Calculated properties

HSE06 run on Ga on As's site near the interface of Al2O3 on As-terminated GaAs(001), 1.5 Å into the GaAs from interface 2, the lower As-terminated (001) face of GaAs against Al2O3, at a site bonded to 1 Al + 1 As + 2 Ga (remark: one site in one model; a metastable level; includes a wider rearrangement of the stack; not converged with the cell's size; this method missed its lab check) finished: +2/+1 trap level above the GaAs valence band edge = 0.35 eV, distance below the GaAs CBM of the Fermi level at which charge states +2 and +1 have equal formation energy = 0.89 eV, Fermi level above the amorphous Al2O3 VBM at which charge states +2 and +1 have equal formation energy = 4.00 eV, E_CBM(a-Al2O3) − ε(+2/+1) = 1.43 eV, +1/0 trap level above the GaAs valence band edge = 0.34 eV, distance below the GaAs CBM of the Fermi level at which charge states +1 and 0 have equal formation energy = 0.91 eV